Task: estimate the r2SCAN-D4//ωB97X-D3(BJ) result for the gas-phase ion-pair formation e⁻ + NbO(OH) → NbO⁺ + OH⁻ + e⁻ (remark: not checked against measurements).
Answer: thermochemical threshold energy at 0 K 10.49 eV

Q: What does HSE06 on r2SCAN+rVV10 geometries give for a 5-layer stack of MoSe2 in AbA CaC AbA CaC AbA stacking (sites lettered from the bottom, anions in capitals) (remark: not checked against measurements)?
A: The calculated band gap is 1.51 eV.

Q: What does optB88-vdW//rev-vdW-DF2 give for SiClI₂ adspecies on the Si termination of NiSi₂(111) (remark: the same calculation in rev-vdW-DF2 missed its lab check)?
A: The formation energy (against HCl(g), SiH4(g), HI(g) and H2(g)) is -3.50 eV.

Q: What does r2SCAN give for H bound to the Si vacancy in NiSi (nickel monosilicide) (Pnma) (H coordinated by 3 Ni)?
A: The vibrational energy ħω of H in the fixed host (lowest of three modes) is 87 meV, the vibrational energy ħω of H in the fixed host (middle of three modes) is 88 meV and the vibrational energy ħω of H in the fixed host (highest of three modes) is 154 meV.